Q: What does DFT (PBEsol) give for Ta6W5Mo (Immm)?
A: The volume per atom is 16 Å3/atom.